intermediate of the gas-phase addition Ta((CH3)3CN)(N(CH3)2)3 + BCl3 → Ta(BCl2NC(CH3)3)(N(CH3)2)3Cl, spin multiplicity 1, containing both the breaking and the forming bonds by r2SCAN-D4//ωB97X-D3(BJ) (remark: not checked against measurements) -> enthalpy at 298 K relative to the separated reactants -146.1 kJ/mol
CdTe (F-43m) with Cl on 1.56% of the Te sites (2.3×10²⁰ cm⁻³), periodic array of neutral dopants, at the undoped r2SCAN+rVV10 lattice, no spin-orbit coupling by TASK on r2SCAN geometries (remark: the same calculation in HSE06 missed its lab check) -> rise of the absorption edge (undoped host with as many electrons in rigid bands) 0.731 eV, optical effective mass (undoped host with as many electrons in rigid bands) 0.298 m_e, unscreened plasma energy (undoped host with as many electrons in rigid bands) 1.02 eV
α-cristobalite SiO2(101) with 4.9 single Si-OH groups per nm², reaction O-VCl3* + NH3 → O-VCl2(NH2)* + HCl (co-reactant's ligand exchange; following O-H* + VCl4 → O-VCl3* + HCl; the grafted V is bonded to one O and one OH of the surface), 1.63 nm² surface cell by transition-state theory on r2SCAN+rVV10 (remark: this method missed its lab check on barriers; a lower path may exist; the products lie above the transition state) -> log10 of the rate of crossing the barrier in s⁻¹ (from the gas at 1 Torr, per free site, 400 °C) -0.3, log10 of the rate constant of crossing the barrier in s⁻¹ (from the adsorbed state, 100 °C) -8.0, log10 of the rate constant of crossing the barrier in s⁻¹ (from the adsorbed state, 200 °C) -3.7, log10 of the rate constant of crossing the barrier in s⁻¹ (from the adsorbed state, 300 °C) -1.0, log10 of the rate constant of crossing the barrier in s⁻¹ (from the adsorbed state, 400 °C) 1.0
subsurface interstitial F under the stepped Ir(211) surface, 1.4 F atoms/nm², most stable site 2.15 to 4.3 Å deep by rev-vdW-DF2 (remark: this method missed its lab check on pure metals; metastable, as a structure with a displaced host atom lies over 1 eV lower) -> absorption energy (F taken from gaseous HF minus ½ H2, negative if exothermic) 6.60 eV, energy relative to F on the surface 7.03 eV
elementary step Si2Cl6* → 2 SiCl3* on a CoSi2(111) slab with Si termination and 1.8 PF3/nm² precoverage, surface cell area 1.12 nm² by RPBE//rev-vdW-DF2 (remark: a lower path, on which other bonds change too, may exist; only an estimate, as no saddle converged; the clean surface's value is doubtful) -> energy of the transition state less that on the clean surface, both relative to the gas 1.14 eV
ZrSiO4 in No. 141, P-vacancy pair (P_Si–V_O), charge +1, atom: P with 3 O at 1.60 Å, part of the defect by PBEsol ΔSCF on r2SCAN geometries (remark: such values missed their lab check, which had only other elements) -> core-level P 2p binding-energy shift (relative to P on Si's site at charge +1) -1.65 eV
freestanding ZrO2 membrane with (001) faces and 6 cation layers, derived from the monoclinic P21/c polymorph, 2×1 cell, bare, 2 La on Zr sites and 1 O vacancy per 54 Å² cell, dopants in the outermost cation layer by PBEsol on r2SCAN+rVV10 geometries (remark: not checked against measurements; includes a lasting rearrangement of the host) -> solution energy (taking up hexagonal La2O3 and giving off monoclinic ZrO2) -0.637 eV per La, change on doping in the vacuum-level step (face near the dopants minus far face) -1.99 eV
the reaction CH3CH2CH2CH* → CH3CH2CH2C* + H* on Al/Cu-terminated θ-CuAl2(101) by rev-vdW-DF2 -> C-H distance in the transition state (breaking bond) 1.74 Å, magnitude of the transition state's imaginary frequency (rigid slab) 953 cm-1, net Bader charge on the adsorbate in the transition state -1.53 e, zero-point correction to the forward barrier -0.13 eV
alpha-Al2O3 in No. 167, N-Si pair (N_O–Si_Al), charge +1, C1 symmetry, atom: the defect's N, with 1 Si and 3 Al as neighbours by PBEsol at r2SCAN's lattice -> single-atom (Einstein) wavenumber (stiffest axis, with all other atoms held) 727 cm-1
amorphous 1:3:2 indium-gallium-zinc oxide, O atom (bonded to 2 Ga and 1 Zn; 3.62 Å from the defect) at interstitial H (charge +1; as a hydroxyl; nearest metals Ga at 2.3 Å, Zn at 2.4 Å, Zn at 2.5 Å, Zn at 2.7 Å and Ga at 2.9 Å) by r2SCAN (remark: not checked against measurements; a learned potential made the glass; includes a lasting rearrangement of the glass; without the cell's charged background, about 0.2 eV higher per unit of positive charge; with the core hole its sign may differ) -> initial-state O 1s binding-energy shift (relative to its element's mean in the defect-free film) -0.02 eV, initial-state O 1s binding-energy shift (relative to the same atom without the defect) 0.00 eV
a regular Ge-O bond near the interface of HfO2 on Ge(001), 0.0 Å into the Ge from interface 1, the upper (001) face of Ge against HfO2, total charge 0, reaction: Ge-O + H2 → Ge-H + H-O by RPBE (remark: one path at one site in one model; the bonds that change differ from those named; an end point may not be fully relaxed; not checked against measurements) -> energy of the initial state relative to the neutral site alone and H2 in the gas 0.61 eV, energy of the transition state relative to the neutral site alone and H2 in the gas 2.17 eV, energy of the final state relative to the neutral site alone and H2 in the gas 0.68 eV
clean Ge(001)-2×1, neutral Se atom on Ge's site, 1.28 nm² cell by HSE06-D3(BJ)//r2SCAN+rVV10 (remark: r2SCAN+rVV10 missed its lab check; includes a rearrangement of the surface; may include the trapping of the dopant's carrier; the dopant has lost some of that site's bonds) -> segregation energy from the ninth atomic layer to the fourth atomic layer (under a dimer row) (negative if favourable) -1.20 eV
the reaction CHC(O)CHCC* → CCCHC(C)O* + H* on Rh(100) by rev-vdW-DF2 (remark: not checked against measurements) -> reaction energy (each species adsorbed separately) -0.03 eV
gaseous Ta(NH2)4Cl by ωB97X-D3(BJ) -> dipole moment 4.33 D
lone Y ad-atom on Pd(111) by r2SCAN+rVV10 (remark: this method missed its lab check on barriers; the slab's magnetism may be an artefact) -> hopping diffusion barrier in the easiest direction 0.105 eV
[Zr(OH)2(H2O)6]²⁺ + C6H5NO2 = [Zr(C6H4NO2)(OH)(H2O)5]²⁺ + 2 H2O (aqueous), ligand, in any protonation state: picolinate by PBE0-D3(BJ)/SMD//B3LYP-D4 with 12 explicit outer waters (remark: not checked against measurements, and ωB97M-V/SMD's mean absolute error on binding constants is 2.5 log units) -> log10 of the equilibrium constant at 25 °C 5.9
GaN, Li-Mg pair (Li_Ga–Mg_Ga), total spin moment of 1 μB in the -2 charge state and 0 μB in the -3 charge state by HSE06 (remark: the pair isn't bound at some charges; such values missed their lab check) -> relaxation energy (charge -2, from the geometry of charge -3) 0.67 eV, Huang Rhys factor (charge -2, from the geometry of charge -3) 15, effective phonon energy (charge -2, along the -2/-3 configuration coordinate) 39 meV, relaxation energy (charge -3, from the geometry of charge -2) 0.79 eV, Huang Rhys factor (charge -3, from the geometry of charge -2) 16, effective phonon energy (charge -3, along the -2/-3 configuration coordinate) 46 meV
amorphous 1:4:1 indium-gallium-zinc oxide, O atom (bonded to 2 Ga and 1 Zn at 1.86 to 2.08 Å), melt-quench model no. 3, without defects by HSE06 on r2SCAN geometries (remark: such values missed their lab check; a learned potential made the glass) -> quadrupole coupling C_Q of ¹⁷O 4.92 MHz
a-GaZnO (Ga:Zn = 1:1), O atom (bonded to 1 Ga and 2 Zn; 3.07 Å from the defect) at an O vacancy (charge 0; the missing O was bonded to 1 Ga and 2 Zn; nearest metals Ga at 1.5 Å, Zn at 1.6 Å, Zn at 1.8 Å, Zn at 2.9 Å and Zn at 3.8 Å) by HSE06 on r2SCAN geometries (remark: such values missed their lab check; a learned potential made the glass) -> quadrupole coupling C_Q of ¹⁷O 5.04 MHz
cubic diamond (C), Be-Be pair (Be_C–Be_C), lowest-energy configuration for each charge state by HSE06 -> lowest principal value of the elastic dipole (positive if it expands the crystal) (charge -1, Fermi level at the valence band top) 3.6 eV, middle principal value of the elastic dipole (positive if it expands the crystal) (charge -1, Fermi level at the valence band top) 23.8 eV, highest principal value of the elastic dipole (positive if it expands the crystal) (charge -1, Fermi level at the valence band top) 32.7 eV
Si–O bond cleavage in Si(OH)3-OSi(OH)3 (a cluster model of SiO2) by HF in aqueous solution, 1 additional explicit water molecule(s), etchant 1 mol/L, associative pathway by PBE0-D3(BJ)/SMD//B3LYP-D4 (remark: this method missed its lab check) -> Gibbs energy of the reactant complex relative to the separated reactants (25 °C) 14.8 kJ/mol, Gibbs energy of the first transition state relative to the separated reactants (Si-F forms and H transfer, 25 °C) 67.9 kJ/mol, Gibbs energy of the first intermediate relative to the separated reactants (adduct, 25 °C) 35.4 kJ/mol, Gibbs energy of the second transition state relative to the separated reactants (H transfer, 25 °C) 36.3 kJ/mol, Gibbs energy of the second intermediate relative to the separated reactants (adduct, 25 °C) 25.2 kJ/mol, Gibbs energy of the third transition state relative to the separated reactants (2 H transfers, 25 °C) 59.7 kJ/mol
monoclinic Ga2O3, Ca-vacancy pair (Ca_Ga–V_Ga), Ga sites with 4 O ligands, mean bond length 1.84 Å, and 6 O ligands, mean bond length 2.00 Å, net spin moment 2 μB when the charge is 0 and 1 μB when it is -1 by r2SCAN (remark: the same atoms are lower as another defect; the spin is unsure; this method missed its lab check) -> transition level above valence band (0/-1) 0.90 eV, transition level below conduction band (0/-1) 2.12 eV
ordered Hf0.5Zr0.5O2 in No. 7, Sc-H pair (Sc_Hf–H_i), polar orthorhombic phase, Hf and Zr in alternate (001) planes, charge -1, spin 1/2, about C1 symmetry, nucleus: Zr with 7 O at 2.06 to 2.30 Å, with the most spin by PBEsol on HSE06 geometries (remark: this charge is never the stable one) -> net spin on the atom (in its Voronoi cell) 0.273 electrons
monoclinic HfO2 in No. 14, Mg-Nb pair (Mg_Hf–Nb_Hf), q = 0, S = 1/2, approximately C1 symmetry by PBEsol on HSE06 geometries (remark: this charge is never the stable one) -> net spin on all the Hf atoms -0.03 electrons, net spin on all the Mg atoms 0.00 electrons, net spin on all the Nb atoms 0.00 electrons, net spin on all the O atoms 1.04 electrons